Calculated properties

Compound & Space group & Case & Theory & Remark & Computed E$_g$^dir [eV] \\
\hline
ordered GeSe$_{0.5}$Te$_{0.5}$ & P2$_1$/m, no. 11 & 2D slab, 2 monolayers & HSE06 & doubtful: the cells may differ in a second way, such as a distortion that only some of them made, so their differences needn't come from the stated change & 0.739 \\